{"formula": "tetragonal (P4mm) PbTiO3(001) sandwiched between SrO-terminated SrRuO3(001) electrodes under short-circuit conditions", "case": "25 cation planes thick, ending in TiO2, cubic perovskite SrRuO3 strained to fit the film, abrupt single-domain model, planes counted from the interface that the polarization points away from", "xc": "r2SCAN+rVV10", "remark": "not checked against measurements", "avg. cation Bader charge, cation plane no. 25 [e]": 2.28}